First-principles data

According to MACE-MPA-0 (machine-learned potential), silver incorporated on the ruthenium sublattice (Ag_Ru) in Ni1 Rh1 Ru1 Ta1 in Pmmm (1 in 8) has a substitution energy of 0.99 eV. At the HSE level, Hf substituting for Zr in ZrAgCu in P-6m2 (1 in 12) shows a substitution energy of 0.23 eV. According to LDA, zinc incorporated on the germanium sublattice (Zn_Ge) in C1 Ge3 Y5 in P6_3/mcm (1 in 12) (remark: doubtful: it includes the strain energy of another functional's geometry) has a substitution energy of 1.27 eV. According to GGA-PBEsol, germanium incorporated on the platinum sublattice (Ge_Pt) in L12 FePt3 in Pm-3m (1 in 24) (remark: not the ground state) has a substitution energy of -0.10 eV. At the LDA level, B substituting for Zn in Cu2ZnGeTe4 in I-4 (1 in 5) (remark: doubtful: it includes the strain energy of another functional's geometry) shows a substitution energy of 1.79 eV. At the r²SCAN level, gallium incorporated on the molybdenum sublattice (Ga_Mo) in majindeite (Mg2Mo3O8) (1 in 6) (remark: doubtful: a label or description may not fit the structure that was computed) shows a substitution energy of 1.15 eV. According to GGA-PBEsol, iridium incorporated on the titanium sublattice (Ir_Ti) in Se4 Ti3 in P6_3/m (1 in 12) has a substitution energy of 3.38 eV. At the MS-PBEl level, bismuth incorporated on the silicon sublattice (Bi_Si) in Ag2 Mg1 S4 Si1 in I-42m (1 in 4) (remark: doubtful: it includes the strain energy of another functional's geometry) shows a substitution energy of 2.61 eV. At the r²SCAN level, bismuth incorporated on the tellurium sublattice (Bi_Te) in Cu1 Ga2 Te4 in P-42m (1 in 16) shows a substitution energy of 0.72 eV. At the HSE level, arsenic incorporated on the carbon sublattice (As_C) (site 2 of 7) in C7 Ge1 Si6 Sn2 in Cm (1 in 14) (remark: doubtful: the cell isn't fully relaxed) shows a substitution energy of 3.15 eV. According to HSE, Mg substituting for Al in B20 PtAl in P213 (1 in 16) has a substitution energy of 0.95 eV. According to r²SCAN, Te substituting for As in a sheet of GeAsSe (1 in 12) (remark: doubtful) has a substitution energy of 0.86 eV. According to OFR2, indium incorporated on the scandium sublattice (In_Sc) in scheelite-type scandium orthovanadate (1 in 4) (remark: doubtful: it includes the strain energy of another functional's geometry) has a substitution energy of 5.18 eV. According to LDA, palladium incorporated on the silicon sublattice (Pd_Si) (site 1 of 2) in keatite (silicon(IV) oxide) (1 in 12) (remark: doubtful: it includes the strain energy of another functional's geometry) has a substitution energy of 10.67 eV. According to HSE, cobalt incorporated on the bismuth sublattice (Co_Bi) in Ba2 Bi1 O6 Ta1 in R-3 (1 in 4) (remark: doubtful: it includes the strain energy of another functional's geometry) has a substitution energy of -0.04 eV. At the GGA-PBEsol level, silver incorporated on the iridium sublattice (Ag_Ir) (site 1 of 3) in Ir4 La2 Sb3 Sc1 in C222 (1 in 12) shows a substitution energy of 0.60 eV.